First-principles data

Formula; Symmetry; System; Functional; Remark; Result
a-InGaZnO4 (cooling rate 270 K/ps); -; "O atom (bonded to 3 In and 1 Ga; 3.56 Å from the defect) at an O vacancy (charge +2; the missing O was bonded to 1 In, 1 Ga and 2 Zn; nearest metals In at 2.4 Å, Zn at 2.4 Å, Ga at 2.6 Å, Zn at 3.0 Å and Zn at 3.2 Å)"; LAK on r2SCAN geometries; "such values missed their lab check; a learned potential made the glass"; quadrupole coupling C_Q of ¹⁷O -2.23 MHz
wurtzite InN; P63mc; Zr on In's site; DD-RSH-CAM; "a further charge may be stable; this method missed its lab check"; "highest stable charge 1 e; lowest stable charge 0.00 e"
initially bare Al(111), after adsorbing 7.3 I per nm²; -; removal of one surface atom as AlI2(g), 0.83 nm² cell; rev-vdW-DF2//r2SCAN+rVV10; "not checked against measurements; a rebuilt layer, which a real surface needn't reach; an upper bound"; removal energy (at the easiest site found, with any ligands taken from the surface) 2.08 eV
single Na atom on freestanding monolayer 1H-WSe2 with one W and its six coordinating Se atoms removed; -; -; rev-vdW-DF2 on r2SCAN+rVV10 geometries; "the same calculation in r2SCAN+rVV10 missed its lab check; the empty opening is metastable"; "binding energy (at its deepest site, against the free atom, positive if bound) 2.95 eV; energy relative to the free atom (at the transition state for passing through) -2.70 eV; energy relative to an adatom on the pristine sheet (at its deepest site) -2.43 eV; energy relative to an adatom on the pristine sheet (at the transition state for passing through) -2.18 eV"
m-HfO2(010) with TiN(001) top and bottom electrodes and 7.5 additional O atoms per nm²; -; mean line of the regular N atoms inside the electrode in a stack; PBEsol ΔSCF on r2SCAN geometries; one small model of the interface; core-level N 1s binding energy (from the Fermi level, calibrated to one measured line) 397.29 eV
hydroxylated α-cristobalite SiO2(101) (single silanols, 4.9 OH/nm²); -; Ga atom (bonded to 3 F, and to O of the surface) of intact adsorbed GaF3, θ = 0.61 nm⁻²; r2SCAN ΔSCF on r2SCAN+rVV10 geometries; "its lab check passed, but had no case like this; its calibration, in a metal, may not carry over"; core-level Ga 2p3/2 binding energy (from the vacuum level of the adsorbate-free surface, calibrated to one measured line) 1124.87 eV
W native oxide (a-WO3 model, OH coverage 4.1 nm⁻²) versus a-HfO2 (OH coverage 6.7 nm⁻²); -; initial uptake of tetrakis(tert-butoxo)hafnium with no inhibitor, precursor partial pressure 10 Pa; transition-state theory on HSE06-D3(BJ)//r2SCAN+rVV10 (no better than guessing on published processes); "r2SCAN+rVV10 missed its lab check on sticking probabilities; first steps on ideal surfaces, not a film's selectivity; one patch of a glass that a learned potential made; this approach missed its lab check on selectivity; uptake on oxidised W may be too high"; "log10 of the uptake rate on oxidised W over that on HfO2 (150 °C) 0.0; log10 of the uptake rate on oxidised W over that on HfO2 (250 °C) 0.0; log10 of the uptake rate on oxidised W over that on HfO2 (350 °C) 0.0"
Mo; No. 229; triaxial tension, σ_1 = σ_2 = σ_3; PBEsol; -; "hydrostatic tensile stress (at 0.8% mean linear strain) 6.36 GPa; hydrostatic tensile stress (at 2% mean linear strain) 14.6 GPa; hydrostatic tensile stress (at 4% mean linear strain) 25.6 GPa"
hydrogenated amorphous carbon (a-C:H) with 36% H (modelled as C96H54); -; one N2 molecule, at one cell's bottleneck, in a ring of 26 C atoms, centred 1.4 Å from the nearest atom of the undisturbed glass, closest contact N to H 1.69 Å; transition-state theory on r2SCAN+rVV10; "not checked against measurements; the glass is a bond-switching model; for the intact gas, which may also react with the glass; uncertain by an order of magnitude or more; a real film may be far more permeable"; "log10 of the permeability in mol/(m s Pa) (that cell's, dilute gas, 25 °C) -54.9; log10 of the permeability in mol/(m s Pa) (that cell's, dilute gas, 200 °C) -40.4; log10 of the permeability in mol/(m s Pa) (that cell's, dilute gas, 400 °C) -33.0"
transition state for gas-phase ligand exchange between PtCl2(CO)2 and Al(CH3)3 to give Pt(CH3)Cl(CO)2 and Al(CH3)2Cl; -; along the singlet reaction coordinate; ωB97X-D3(BJ); -; "Al-Cl distance (forming bond) 2.32 Å; Al-Cl Mayer bond order (forming bond) 0.54"
w-AlN:In with In at 16.7% of cation sites, filling adjacent (0001) cation layers successively; -; Al40In8N48 supercell, zero stress; PBEsol; the same calculation in r2SCAN+rVV10 missed its lab check; electromechanical coupling kt² 5.5 %
Si(100)-(2×1), with one OH and one H on each dimer, and every OH on the same side of the row; -; "O atom (in C3H6O2; bonded to C, and to Si of the surface) of reacted EtCOOH (inserted into a surface Si-Si bond), coverage 0.85 per nm²"; PBEsol ΔSCF on r2SCAN+rVV10 geometries; other products may be lower; core-level O 1s binding energy (from the vacuum level of the adsorbate-free surface, calibrated to one measured line) 536.41 eV
reaction NH3* → NH2* + H* on Si-terminated ZrSi2(021) (axes c < a < b); -; -; optB88-vdW//rev-vdW-DF2; not checked against measurements; reaction energy (each species adsorbed separately) -1.07 eV
gas-phase reaction CoMe(CO)4 → Co(CO)4 + Me; -; -; PBE0-D3(BJ); -; "bond dissociation enthalpy at 298 K 157.7 kJ/mol; reaction entropy at 298 K and 1 bar 173 J/(mol K)"
amorphous oxide with a metal composition of In:Ga:Zn = 1:1:4; -; "O atom (bonded to 1 Ga and 3 Zn; 3.25 Å from the defect) at an O vacancy holding one H (charge +1; as H on metal; the missing O was bonded to 1 In, 1 Ga and 2 Zn; nearest metals Ga at 1.9 Å, Zn at 2.0 Å, In at 2.5 Å, Zn at 2.6 Å and Zn at 3.3 Å)"; r2SCAN; "such values missed their lab check; a learned potential made the glass"; "quadrupole coupling C_Q of ¹⁷O 2.26 MHz; field-gradient asymmetry η 0.71"
α-GeSe; -; point defect Zn_Ge; r2SCAN+rVV10; -; "Bader charge of the Zn atom (defect charge 0) 0.78 e; Bader charge of the Zn atom (defect charge -2) 0.49 e"
Al(N(CH3)2)Cl adsorbed on Al-terminated θ-CuAl2(001); -; -; rev-vdW-DF2; this method missed its lab check; formation energy (against Al(s), CH4(g), NH3(g), HCl(g) and H2(g)) -1.18 eV
WSi2; No. 139; (110) stacking fault, displacement vector 1/4[1-11], under 2% biaxial tension in the fault plane; PBEsol on r2SCAN geometries; the same calculation in r2SCAN missed its lab check; fault energy 372 mJ/m²
the aqueous half-reaction [MoO3Cl]⁻ + H2O + e⁻ ⇌ [MoO2Cl(OH)2]²⁻; -; -; PBE0-D3(BJ)/SMD//B3LYP-D4 with 12 explicit outer waters; the method's mean absolute error on like measurements is 0.19 V; standard reduction potential vs SHE -0.41 V
Pd2Al3; No. 164; V_Pd-V_Al divacancy; r2SCAN; "not checked against measurements; a lower path may exist; an unusually large prefactor, for which the harmonic approximation is untested"; Vineyard attempt frequency (in the basal plane) 1800 THz
gaseous SiF2(OSiMe3); -; name: difluoro(trimethylsiloxo)silicon; ωB97X-D3(BJ); -; "Si-F distance (center to ligand) 1.596 Å; Si-O distance (center to ligand) 1.605 Å; F-Si-F angle (at the central atom) 106 degrees; smallest F-Si-O angle (at the central atom) 109 degrees; largest F-Si-O angle (at the central atom) 110 degrees"
a-Al2O3 (7.2 OH/nm²); -; "reaction [C2H3O2]* + Ru(EtCp)2 → EtCp* + [C2H3O2]Ru(EtCp)* (Ru(EtCp)2 = bis(ethylcyclopentadienyl)ruthenium) at a full inhibitor layer of acetic acid (bound by AcOH + OH* → C2H3O2* + H2O; 5.4 per nm²), supercell area 1.11 nm², p_gas = 10 Pa"; transition-state theory on optB88-vdW//r2SCAN+rVV10; "not checked against measurements; crowded by its periodic images; from a constrained structure, not a true saddle; one patch of a glass that a learned potential made; the final products' energy is unknown; the reference layer relaxed to a lower form; the slab has a lower form; with estimated vibrations"; "log10 of the net rate per site in s⁻¹, ignoring competing reactions (150 °C) -51.6; log10 of the net rate per site in s⁻¹, ignoring competing reactions (250 °C) -42.2; log10 of the net rate per site in s⁻¹, ignoring competing reactions (350 °C) -35.8"
RuAl; No. 221; vacancy-mediated migration of magnesium, at an Al lattice site with a paired Al vacancy, rich limits bounded by the pure elements or by spontaneously forming vacancies, no competing compounds included; r2SCAN; "this method missed its lab check; a structure wasn't relaxed in its final electronic state; an upper bound; the vacancy wasn't relaxed in its final electronic state; diffusion in real samples may be far faster"; "activation energy of diffusion with equilibrium vacancies (Ru-rich) 5.61 eV; activation energy of diffusion with equilibrium vacancies (Al-rich) 7.04 eV"
SiMe2(NMe2)2 adsorbed on bare C54-TiSi2(001); -; not dissociated, surface concentration 0.64E14 cm-2; rev-vdW-DF2; "not checked against measurements; the thin slab distorts; the surface is metastable, as it has a lower form"; adsorption energy (negative if bound) -1.22 eV